- Zr5Ru6Sb (space group Immm, #71): r2SCAN interband ε2 (0.5 eV) 39, interband ε2 (0.75 eV) 24, interband ε2 (1 eV) 24, interband ε2 (1.25 eV) 29, interband ε2 (1.5 eV) 31, interband ε2 (2 eV) 22
- Zr3Ir2CuGa2Al (space group Amm2, #38): r2SCAN mean interband ε2 from 800 to 2500 nm 33
- Nd3Pt4 (space group R-3, #148): r2SCAN states at the Fermi level 0.43 per eV per atom
- OsBr2F2 (space group Cmmm, #65): r²SCAN+rVV10 volume 19.6 Å³/atom
- La2AuGa10 (space group I4/mmm): r2SCAN permittivity at 633 nm (ε1) -3.6, permittivity at 633 nm (ε2) 30
- FeTaSe3 (space group P2_1/m, #11): r²SCAN+rVV10 field gradient Vzz (Fe) -7.81 ×10²¹ V/m², field gradient's asymmetry (Fe) 0.22, field gradient Vzz (Ta) -5.36 ×10²¹ V/m², field gradient's asymmetry (Ta) 0.00, quadrupole coupling size (Ta) 411 MHz, highest NQR line (Ta) 88.0 MHz
- Ti2IrPd2PtAl2 (space group P-4m2): r2SCAN volume 14.8 Å³/atom
- YFe6Zn6 (space group Immm, #71): r2SCAN states at the Fermi level per eV per atom of its element (Y 4d) 1.11, states at the Fermi level per eV per atom of its element (Fe 3d) 0.77, states at the Fermi level per eV per atom of its element (Zn 3d) 0.016
- AlCrWO6 (space group P-31c, #163): r²SCAN+U largest spin moment within a sphere 2.48 μB, best other order less best altermagnet -0.2 meV per magnetic atom
- bismuth (space group Pnma, #62): r²SCAN+rVV10 electrons per atom (filled shells, Bi 6s) 1.9, band centre from the Fermi level (filled shells, Bi 6s) -10.88 eV, electrons per atom (filled shells, Bi 6p) 3.1, band centre from the Fermi level (filled shells, Bi 6p) -2.66 eV
- NdPd2Ge (space group Pnma, #62): r2SCAN colour CIELAB (L*) 78, colour CIELAB (a*) -1, colour CIELAB (b*) 8, colour CIELAB (C*) 8
- Y5CoSe4 (space group I4/m, #87): r2SCAN mean Bader basin volume (Y) 16.5 Å³, mean Bader basin volume (Co) 31.1 Å³, mean Bader basin volume (Se) 32.3 Å³
- KPuO2(CO3) (space group P6_3/mmc, #194): r2SCAN net moment 0.00 μB/atom
- Cs3AgCa2F9 (space group C2/m, #12): r2SCAN net moment 0.07 μB/atom
- La3Pd2Pt2Ge4 (space group Immm, #71): r2SCAN nearest neighbours (Pd–Ge) 2.49 Å, nearest neighbours (Pt–Ge) 2.50 Å, nearest neighbours (La–Pd) 3.24 Å, nearest neighbours (La–Ge) 3.27 Å
- EuCo3O6 (space group C2/m, #12): r²SCAN+U states at the Fermi level 0.22 per eV per atom